gas-phase electron-impact dissociative ionization Cr(C6H6)(CO)2 + e⁻ → CO⁺ + Cr(C6H6)(CO) + 2e⁻
functional: B2GP-PLYP-D3(BJ)//ωB97X-D3(BJ)
remark: not checked against measurements; a ground state's spin is unsure; spin-contaminated
thermochemical threshold energy at 0 K: 15.59 eV

gas-phase dissociative electron attachment e⁻ + V(NtBu)Br3 → V(NtBu)Br2 + Br⁻
functional: r2SCAN-D4//ωB97X-D3(BJ)
remark: not checked against measurements; the double hybrid and the other functionals disagree
thermochemical threshold energy at 0 K: -0.11 eV

gas-phase dissociative ionization e⁻ + RhCp(NCMe) → Rh(NCMe)⁺ (rearranged) + Cp + 2 e⁻, NCMe: acetonitrile
functional: ωB97M-V//ωB97X-D3(BJ)
remark: not checked against measurements
thermochemical threshold energy at 0 K: 9.41 eV

the gas-phase ion-pair formation e⁻ + ZrCpBr2 → ZrBr2⁺ + Cp⁻ + e⁻
functional: CCSD(T)//ωB97X-D3(BJ)
remark: not checked against measurements
thermochemical threshold energy at 0 K: 10.30 eV

gas-phase dissociative ionization e⁻ + BMe2(CH2SiMe3) → BMe2 + CH2SiMe3⁺ (rearranged) + 2 e⁻
functional: r2SCAN-D4//ωB97X-D3(BJ)
remark: not checked against measurements
thermochemical threshold energy at 0 K: 10.72 eV

gas-phase dissociative electron attachment e⁻ + CrO2(OH)(OtBu) → CrO2(OtBu)⁻ + OH
functional: ωB97M-V//ωB97X-D3(BJ)
remark: not checked against measurements; the double hybrid and the other functionals disagree
thermochemical threshold energy at 0 K: 0.50 eV

neutral THF loss from gaseous MoO2Cl2(thf) upon electron attachment to give MoO2Cl2⁻, thf: tetrahydrofuran
functional: B2GP-PLYP-D3(BJ)//ωB97X-D3(BJ)
remark: not checked against measurements
thermochemical threshold energy at 0 K: -1.72 eV

gas-phase ion-pair formation e⁻ + Pt(vtms)(CO)2 → Pt(CO)2⁻ + SiMe3(vinyl)⁺ + e⁻, vtms: vinyltrimethylsilane
functional: PBE0-D3(BJ)//ωB97X-D3(BJ)
remark: not checked against measurements
thermochemical threshold energy at 0 K: 9.24 eV

electron-impact ion-pair formation from gas-phase WCl5(NiPr2) yielding WCl5⁻ and rearranged NiPr2⁺
functional: ωB97M-V//ωB97X-D3(BJ)
remark: not checked against measurements; far from the other functionals
thermochemical threshold energy at 0 K: 2.70 eV

gas-phase ion-pair formation e⁻ + IrCp(CO)(NCMe) → IrCp(NCMe)⁻ + CO⁺ + e⁻, NCMe: acetonitrile
functional: B2GP-PLYP-D3(BJ)//ωB97X-D3(BJ)
remark: not checked against measurements
thermochemical threshold energy at 0 K: 15.33 eV

the gas-phase dissociative ionization e⁻ + Fe(CO)3(NCMe) → Fe(CO)2(NCMe)⁺ (rearranged) + CO + 2 e⁻, NCMe: acetonitrile
functional: r2SCAN-D4//ωB97X-D3(BJ)
remark: not checked against measurements
thermochemical threshold energy at 0 K: 8.24 eV

gas-phase dissociative electron attachment e⁻ + MgCp(CF3) → Mg(CF3) + Cp⁻
functional: B2GP-PLYP-D3(BJ)//ωB97X-D3(BJ)
remark: not checked against measurements
thermochemical threshold energy at 0 K: 1.80 eV